First-principles data

* perovskite-type RbNbO3 (space group Amm2), neutral Nb vacancy, 30-atom cell, from the pure elements: WC (remark: doubtful: it includes the strain energy of another functional's geometry) E$_{form}$ 12.6 eV
* MgZnO2 (space group Pmc21), neutral O vacancy (site 1 of 2), 32-atom cell, from the pure elements: r²SCAN E$_{form}$ 5.2 eV
* α-tin monoxide (space group P4/nmm), neutral vacancy on the O sublattice, 32-atom cell, Sn-rich: vdW-DF-C09 (remark: doubtful: it includes the strain energy of another functional's geometry) E$_{form}$ 1.1 eV
* BiSb3Se3Te3 (space group P1), neutral Se vacancy (next to 2 Bi and 4 Sb), 30-atom cell, from the pure elements: PET-MAD-S 1.6 (machine-learned potential) (remark: doubtful: it includes the strain energy of another functional's geometry) E$_{form}$ 1.9 eV
* BiSbTe$_{3}$ (space group R3m), neutral vacancy on the Te sublattice (next to 3 Bi and 3 Sb), 35-atom cell, from the pure elements: PBE+D3 (remark: doubtful: it includes the strain energy of another functional's geometry) E$_{form}$ 1.6 eV
* GeSi$_{2}$ (space group P3m1), neutral vacancy on the Si sublattice (site 1 of 8), 48-atom cell, Ge-rich: PBEsol (remark: doubtful) E$_{form}$ 2.2 eV
* rutile iridium oxide, neutral H at an interstitial site, 24-atom cell, O-rich: r²SCAN E$_{form}$ 0.1 eV
* intermetallic CoBi (space group P6$_{3}$/mmc), neutral vacancy on the Co sublattice, 32-atom cell, Co-rich: PET-OMat-S (machine-learned potential) E$_{form}$ -0.4 eV
* Bi$_{2}$SbTe$_{3}$ (space group P3m1), neutral Te-on-Sb antisite defect (3-fold site), 36-atom cell, from the pure elements: revPBE+D3(BJ) (remark: doubtful: it includes the strain energy of another functional's geometry) E$_{form}$ 0.0 eV
* ordered CdSe$_{0.75}$S$_{0.25}$ (space group P-43m), neutral vacancy on the S sublattice, 32-atom cell, from the pure elements: r²SCAN (remark: doubtful: it includes the strain energy of another functional's geometry) E$_{form}$ 3.2 eV
* TaWMo2N4 (space group P3m1), neutral N vacancy (next to 1 Mo and 3 Ta), 32-atom cell, from the pure elements: PBE (remark: doubtful: it includes the strain energy of another functional's geometry) E$_{form}$ 1.6 eV
* silver cadmium aluminum telluride (AgCd$_{2}$AlTe$_{4}$) (space group Pmm2), neutral Al interstitial, 32-atom cell, from the pure elements: PBE (remark: doubtful: it includes the strain energy of another functional's geometry) E$_{form}$ 1.3 eV
* lithium nitride (space group P6/mmm), neutral H at an interstitial site, under +1% of biaxial strain in the (0001) plane, 32-atom cell, Li-rich: PET-OMat-S+D3(BJ) (machine-learned potential) E$_{form}$ -0.2 eV
* delta′-Ti2N (space group I41/amd), neutral N vacancy, 30-atom cell, Ti-rich: PBEsol (remark: doubtful: it includes the strain energy of another functional's geometry) E$_{form}$ 0.6 eV
* alpha-cristobalite GeO2 (space group P41212), neutral O interstitial, 24-atom cell, Ge-rich: r²SCAN (remark: doubtful: it includes the strain energy of another functional's geometry) E$_{form}$ 4.3 eV
* ordered Mg$_{0.25}$Cd$_{0.25}$Zn$_{0.5}$O (space group Pm), neutral Li at an interstitial site, 32-atom cell, from the pure elements: r²SCAN E$_{form}$ -0.3 eV